Computed values

The etch step (*N)2(*NH)Si(SH) + H2O(g) → (*N)2Si(OH)(SH)···*NH2 (H2O adding across the Si-N back bond (to *NH)) on (0001)-oriented β-Si3N4 covered by NH2 and NH species at respective areal densities of 6.0 and 6.0 per nm² (1.50 nm² supercell) was studied in transition-state theory on HSE06-D3(BJ)//r²SCAN+rVV10 with a ωB97M-V cluster correction (remark: r2SCAN+rVV10 missed its lab check on barriers), where its log10 of the rate of crossing the barrier in s⁻¹ (from the gas at 1 Torr, per free site, 25 °C) equals -24.3, its log10 of the rate of crossing the barrier in s⁻¹ (from the gas at 1 Torr, per free site, 250 °C) equals -13.2, its log10 of the rate of crossing the barrier in s⁻¹ (from the gas at 1 Torr, per free site, 600 °C) equals -7.2, its log10 of the rate constant of crossing the barrier in s⁻¹ (from the adsorbed state, 25 °C) equals -19.8, its log10 of the rate constant of crossing the barrier in s⁻¹ (from the adsorbed state, 250 °C) equals -6.2 and its log10 of the rate constant of crossing the barrier in s⁻¹ (from the adsorbed state, 600 °C) equals 0.9.
gaseous GaCl3(C2H4)⁻ (doublet, anion of: trichloro(ethylene)gallium) was studied in ωB97X-D3(BJ), where its zero-point energy equals 1.483 eV.
the aqueous cleavage of the Si-O bond of Si(OSi(OH)3)(OH)2-OSi(OH)3 (a cluster model of SiO2) by water (3 further explicit waters, in pure water, associative path) was studied in PBE0-D3(BJ)/SMD//B3LYP-D4 (remark: this method missed its lab check), where its Gibbs energy of the reactant complex relative to the separated reactants (25 °C) equals -13.0 kJ/mol, its Gibbs energy of the first intermediate relative to the separated reactants (adduct, 25 °C) equals 72.8 kJ/mol, its Gibbs energy of the second intermediate relative to the separated reactants (adduct, 25 °C) equals 70.7 kJ/mol and its Gibbs energy of the product complex relative to the separated reactants (25 °C) equals 6.4 kJ/mol.
Within ωB97X-D3(BJ), an intermediate in the gas-phase ligand-exchange reaction Ta(CH3)3Cl2 + AlH3 → TaH(CH3)2Cl2 + AlH2(CH3) (spin singlet, original and newly formed bonds coexisting) is found to have a Al-C distance (bond that the reaction forms) of 2.10 Å and a Al-C Mayer bond order (bond that the reaction forms) of 0.60.
gaseous RhCl(OH) (name: chloro(hydroxo)rhodium) was studied in B2GP-PLYP-D3(BJ)//ωB97X-D3(BJ) (remark: the doublet is spin-contaminated, so the true gap may differ much), where its electronic energy of the doublet relative to the quartet equals 0.37 eV.
The band of the antisymmetric Si-H stretch of SiH3 bonded to Si (one mode per cell) at the reacting site after the step Si2H6(g) → Si2H5* + H* (at two bonded surface atoms (bare Ge and bare Ge)) on otherwise H-saturated Ge(110) surface (1.4 nm² supercell) was studied in rev-vdW-DF2 (remark: the product may have lower forms), where its mean length of the stretching bonds equals 1.494 Å.
A Zr self-interstitial (Zr_i) in monoclinic ZrO2 (charge +1, spin 1/2, about C1 symmetry, nucleus: Zr with 7 O at 2.13 to 2.44 Å and 2 Zr at 2.57 to 2.76 Å, part of the defect and with the most spin) was studied in PBEsol on HSE06 geometries (remark: not checked against measurements), where its quadrupole coupling eQVzz/h of ⁹¹Zr equals -52.4 MHz.
Within LAK + Boltzmann transport with a constant mean free path, Pd3Pb (Pm-3m) (r2SCAN structure) (remark: the same calculation in r2SCAN missed its lab check) is found to have an apparent carrier density from the size of the mean Hall coefficient at 295 K of 0.145 ×10²² cm⁻³ and a Hall mobility at 295 K per nm of mean free path of 8.08 cm²/(V s).